Simulation summary

| formula | symmetry | case | theory | aluminum-27 nuclear quadrupole coupling eQV_zz/h [MHz] | ∫(ρ↑ − ρ↓) dV over the atom's Voronoi cell [electrons] |
|---|---|---|---|---|---|
| wurtzite AlN | P63mc | C on N's site next to Y on Al's site, charge 0, spin 1/2, about C3v symmetry, nucleus: Al with 4 N at 1.89 to 1.95 Å, 7.15 Å from the atom with the most spin | PBEsol on HSE06 geometries | 3.66 | 0.001 |